Calculated properties

Compound, System, Method, Remark, Result
H-terminated Si(110) (one H per surface Si atom), "band of the Si-H stretch of SiH bonded to three Si (12 modes per cell), A_cell = 1.3 nm²", rev-vdW-DF2, -, mean length of the bonds involved in the stretch 1.508 Å
(101)-oriented alpha-cristobalite SiO2 with 4.9 Q3 Si-OH surface sites per nm², "band of the Si-O stretch of OH bonded to Si (mixed with the bend of OH bonded to Si; motion of the slab's own bonds; 5 modes per cell) at the reacting site before the step O-H* + HfCl4 → O-HfCl3* + HCl, A_cell = 1.6 nm²", GGA-PBEsol, -, mean length of the bonds involved in the stretch 1.641 Å
Ge(100)-(2×1)-H phase with all dimers doubly occupied as H–Ge–Ge–H, "band of the C-H stretch of CH3 bonded to N (the higher in wavenumber of 2 such; 2 modes per cell) at the reacting site after the step Ge-H* + SiMe3(NMe2) → Ge-NMe2* + SiHMe3, A_cell = 1.3 nm²", rev-vdW-DF2, the product may have lower forms, mean length of the bonds involved in the stretch 1.106 Å
hydroxylated (-111) surface of monoclinic HfO2 with 2.3 terminal OH/nm² and 2.3 bridging OH/nm², "band of the O-H stretch of hydrogen-bonded OH bonded to two Hf (one mode per cell) at the reacting site after the step O-H* + HfCl4 → O-HfCl3* + HCl, A_cell = 1.3 nm²", GGA-PBEsol, the product may have lower forms, mean length of the bonds involved in the stretch 1.038 Å
surface-hydroxylated α-Al2O3(0001) with bridge-bonded OH at an areal density of 15.3 nm⁻², "band of the O-H stretch of hydrogen-bonded OH bonded to two Al and Hf (2 modes per cell) at the reacting site after the step O-H* + Hf(MeCp)2Me(OMe) → O-Hf(MeCp)2(OMe)* + CH4, A_cell = 1.4 nm²", r²SCAN+rVV10, the product may have lower forms, mean length of the bonds involved in the stretch 0.981 Å; Cartesian IFC between the bonded atoms in the bond direction 40.6 eV/Å²; H···O H-bond distance 1.98 Å
"β-Si3N4(0001) (NH2: 6.0 nm⁻², NH: 6.0 nm⁻²)", "band of the antisymmetric N-H stretch of NH2 bonded to Si (one mode per cell) at the reacting site before the step N-MoF5* + NH3 → N-MoF4(NH2)* + HF (earlier: MoF6 binds at N-H and loses F as HF; one surface proton had also moved), A_cell = 1.5 nm²", GGA-PBEsol, -, mean length of the bonds involved in the stretch 1.022 Å
clean Si0.75Ge0.25(001)-2×1, "band of the Si-H stretch of SiH bonded to Ge and two Si (one mode per cell) at the reacting site after the step SiH2Cl2(g) → SiHCl2* + H* (at the two atoms of one dimer (bare Si and bare Si)), A_cell = 2.4 nm²", GGA-PBEsol, the product may have lower forms, mean length of the bonds involved in the stretch 1.507 Å
"Si0.5Ge0.5(100)-(2×1), with one H on each dimer atom", "band of the Si-H stretch of SiH bonded to three Ge (one mode per cell) at the reacting site before the step Si-H* + SiMe3(NMe2) → Si-SiMe3* + HNMe2, 1.2 nm² cell", GGA-PBEsol, one random arrangement of the alloy, mean length of the bonds involved in the stretch 1.506 Å
hydroxylated m-ZrO2(-111) surface at a bridging OH coverage of 4.5 nm⁻², "band of the O-H stretch of OH bonded to two Zr (the higher in wavenumber of 2 such; one mode per cell) at the reacting site after the step O-H* + MoO2Cl2 → O-MoO2Cl* + HCl, A_cell = 1.3 nm²", rev-vdW-DF2, the product may have lower forms, mean length of the bonds involved in the stretch 0.971 Å
"AlN(10-10), with one NH2 on each top Al and one H on each top N", "band of the antisymmetric C-H stretch of CH3 bonded to N (mixed with the C-H stretch of CH3 bonded to N; the lower in wavenumber of 2 such; 5 modes per cell) at the reacting site after the step N-H* + Hf(NMe2)4 → N-Hf(NMe2)3* + HNMe2, 0.9 nm² cell", r²SCAN+rVV10, the product may have lower forms, mean length of the bonds involved in the stretch 1.104 Å
"fluorinated anatase TiO2(101), with 5.2 terminal F and 5.2 bridging F per nm²", "band of the Ti-F stretch of F bonded to Ti (one mode per cell), A_cell = 1.2 nm²", r²SCAN+rVV10, -, mean length of the bonds involved in the stretch 1.744 Å